a-Ga-Zn-O (Ga:Zn = 2:1) containing an H_i defect (E_F at CBM, ½H2 as reference state, 168-atom structure no. 6) was studied in DFT (r2SCAN) (remark: a learned potential made the glass; not checked against measurements; includes a lasting rearrangement of the glass), where its lowest formation energy over all sites for a hydroxyl next to two trapped electrons at charge -1 equals 0.23 eV.
Within optB88-vdW//rev-vdW-DF2, the decomposition SiF2I* → SiF2* + I* over Ni-terminated δ-Ni2Si(100), indexed with b < a < c (remark: the same calculation in rev-vdW-DF2 missed its lab check; a bond is so stretched that an adsorbate may be little more than its pieces) is found to have an energy barrier for the surface reaction from the adsorbed initial state of 0.20 eV.